PBEsol on HSE06 bands + spin-orbit coupling gives rhombohedral tetraaluminium tricarbide (R-3m) a hole mobility within the (001) plane at 300 K of 29.93 cm2/V·s, a hole mobility parallel to c at T = 300 K of 11.50 cm2/V·s, a hole mobility along the stress direction at 300 K of 29.93 cm2/V·s and a mean transverse hole mobility μh (⊥ loading axis, T = 300 K) of 20.71 cm2/V·s. PBEsol on HSE06 bands + spin-orbit coupling predicts that hexagonal WZnN₂ (P6₃/mmc) has a hole mobility within the (001) plane at 300 K of 77.32 cm2/V·s, a hole mobility parallel to c at T = 300 K of 76.17 cm2/V·s, a hole mobility at 300 K averaged over directions in the strained plane of 76.74 cm2/V·s and a component of the hole mobility tensor normal to the strained plane at 300 K of 77.32 cm2/V·s. PBEsol on HSE06 bands + spin-orbit coupling predicts that tetragonal AlGaScN₃ (I4mm) has a hole mobility within the (001) plane at 300 K of 197.7 cm2/V·s, a hole mobility parallel to c at T = 300 K of 80.39 cm2/V·s, a hole mobility along the stress direction at 300 K of 80.39 cm2/V·s and a mean transverse hole mobility μh (⊥ loading axis, T = 300 K) of 197.7 cm2/V·s. PBEsol on HSE06 bands + spin-orbit coupling predicts that B2NP (I-42d) has a hole mobility within the (001) plane at 300 K of 118.7 cm2/V·s, a hole mobility parallel to c at T = 300 K of 124.3 cm2/V·s, a hole mobility at 300 K averaged over directions in the strained plane of 118.7 cm2/V·s and a component of the hole mobility tensor normal to the strained plane at 300 K of 124.3 cm2/V·s. PBEsol on HSE06 bands + spin-orbit coupling gives rhombohedral CdMgS₂ (R3m) (remark: doubtful) a hole mobility within the (001) plane at 300 K of 26.36 cm2/V·s, a hole mobility parallel to c at T = 300 K of 5.732 cm2/V·s, a hole mobility at 300 K averaged over directions in the strained plane of 26.36 cm2/V·s and a component of the hole mobility tensor normal to the strained plane at 300 K of 5.732 cm2/V·s. PBEsol on HSE06 bands + spin-orbit coupling predicts that wurtzite gallium mononitride (P6₃mc) has a hole mobility within the (001) plane at 300 K of 67.02 cm2/V·s, a hole mobility parallel to c at T = 300 K of 53.05 cm2/V·s, a hole mobility at 300 K averaged over directions in the strained plane of 60.04 cm2/V·s and a component of the hole mobility tensor normal to the strained plane at 300 K of 67.02 cm2/V·s. Measurements on GaN (P63mc) find a hole mobility of 10 cm²/(V s) and a hole mobility of 30 cm²/(V s) (wurtzite). PBEsol on HSE06 bands + spin-orbit coupling gives rhombohedral Mg₂SeTe (R3m) a hole mobility within the (001) plane at 300 K of 53.78 cm2/V·s, a hole mobility parallel to c at T = 300 K of 2.338 cm2/V·s, a hole mobility at 300 K averaged over directions in the strained plane of 53.78 cm2/V·s and a component of the hole mobility tensor normal to the strained plane at 300 K of 2.338 cm2/V·s. PBEsol on HSE06 bands + spin-orbit coupling gives SnZnS2 (R3m) a hole mobility within the (001) plane at 300 K of 15.96 cm2/V·s, a hole mobility parallel to c at T = 300 K of 78.90 cm2/V·s, a hole mobility at 300 K averaged over directions in the strained plane of 15.96 cm2/V·s and a component of the hole mobility tensor normal to the strained plane at 300 K of 78.90 cm2/V·s. PBEsol on HSE06 bands + spin-orbit coupling predicts that tetragonal aluminium thiophosphate (I-4) has a hole mobility within the (001) plane at 300 K of 15.23 cm2/V·s, a hole mobility parallel to c at T = 300 K of 17.96 cm2/V·s, a hole mobility at 300 K averaged over directions in the strained plane of 15.23 cm2/V·s and a component of the hole mobility tensor normal to the strained plane at 300 K of 17.96 cm2/V·s. PBEsol on HSE06 bands + spin-orbit coupling gives CdI2-type silicon(IV) sulfide a hole mobility within the (001) plane at 300 K of 73.13 cm2/V·s, a hole mobility parallel to c at T = 300 K of 5.278 cm2/V·s, a hole mobility along the stress direction at 300 K of 73.13 cm2/V·s and a mean transverse hole mobility μh (⊥ loading axis, T = 300 K) of 39.20 cm2/V·s. PBEsol on HSE06 bands + spin-orbit coupling gives trigonal Al₂CaC₂ (P-3m1) a hole mobility within the (001) plane at 300 K of 93.98 cm2/V·s, a hole mobility parallel to c at T = 300 K of 52.93 cm2/V·s, a hole mobility at 300 K averaged over directions in the strained plane of 93.98 cm2/V·s and a component of the hole mobility tensor normal to the strained plane at 300 K of 52.93 cm2/V·s. PBEsol on HSE06 bands + spin-orbit coupling gives wurtzite MgSe (P63mc) a hole mobility within the (001) plane at 300 K of 11.93 cm2/V·s, a hole mobility parallel to c at T = 300 K of 29.50 cm2/V·s, a hole mobility along the stress direction at 300 K of 11.93 cm2/V·s and a mean transverse hole mobility μh (⊥ loading axis, T = 300 K) of 20.71 cm2/V·s.